{"formula": "the reaction Ta(CH2)* → Ta* + CH2* on N-terminated ε-TaN(10-11)", "xc": "rev-vdW-DF2", "d(Ta–C) at the transition state for the bond being cleaved [Å]": 3.28, "ν_imag of the transition state (magnitude, slab frozen) [1/cm]": 57, "net atomic Bader charges summed over the adsorbate in the transition state [e]": 0.12, "ZPE correction to E_a,fwd [eV]": 0.01}
{"formula": "Ni substituting for Si at the Σ5 (310)[001] symmetric tilt grain boundary in fluorite CoSi2", "case": "1.12 solute atoms per nm²", "xc": "RPBE", "remark": "not checked against measurements; a lower structure may exist", "E_seg (best site, relative to the matching site in bulk CoSi₂, negative if bound) [eV]": -1.33}
{"formula": "zinc-blende CdTe", "sg": "F-43m", "case": "vacancy of Cd next to a vacancy of Te, charge 0, atom: Cd with 3 Te at 2.76 to 2.78 Å, 3.5 Å from the defect", "xc": "PBEsol ΔSCF on r2SCAN geometries", "remark": "such values missed their lab check, which had only other elements", "Cd 3d core-level shift relative to the perfect crystal [eV]": 0.48}
{"formula": "gas-phase conversion of SiH₂I₂ to SiHI₂OOH via protonolysis by H₂O₂ with release of H₂", "xc": "transition-state theory with Eckart tunneling on ωB97M-V//ωB97X-D3(BJ)", "remark": "this method missed its lab check on rates", "log10(k_∞/k_coll) at 100 °C": -23.4, "log10(k_∞/k_coll) at 200 °C": -19.6, "log10(k_∞/k_coll) at 300 °C": -17.1, "log10(k_∞/k_coll) at 400 °C": -15.3}
{"formula": "Si(110), with one F on each top Si atom", "case": "etch step (*Si)(*SiF)2SiF + H2O(g) → (*Si)(*SiF)2Si(OH) + HF(g) (H2O replacing F), 1.25 nm² cell", "xc": "rev-vdW-DF2//r2SCAN+rVV10", "remark": "not checked against measurements", "adsorption energy E_ads before reaction (negative = exothermic) [eV]": -0.36, "overall reaction energy (isolated reactants to isolated products) [eV]": 0.18, "reaction energy from separated reactants to adsorbed products [eV]": 0.38}
{"formula": "Ir(cyclo[CCH₂CH₂CHCHCH₂CH₂CH])(MeCp)* → Ir(MeCp)* + cyclo[CCH₂CH₂CHCHCH₂CH₂CH]* on Ir(211)", "xc": "harmonic transition-state theory on optB88-vdW//rev-vdW-DF2", "remark": "the same calculation in rev-vdW-DF2 missed its lab check on barriers; an adsorbate's ring lies on the surface, and has nearly left its metal", "lg(k_fwd/s⁻¹) at 200 °C": 12.3, "lg(k_fwd/s⁻¹) at 300 °C": 12.3, "lg(k_fwd/s⁻¹) at 400 °C": 12.4}
{"formula": "WSi₂ (C11b), (114)[11̄0] symmetric tilt GB, Ru on Si site", "case": "A = 0.82 nm² per solute", "xc": "DFT-r2SCAN", "remark": "not checked against measurements", "solute binding energy at the most stable site relative to a substitutional site in bulk WSi₂, negative if bound [eV]": -3.67}
{"formula": "gaseous [LiH]2", "case": "name: lithium hydride dimer", "xc": "binary-encounter-Bethe (BEB) theory on G0W0 levels//ωB97X-D3(BJ)", "remark": "not checked against measurements", "peak position of the electron-impact ionization cross section [eV]": 41}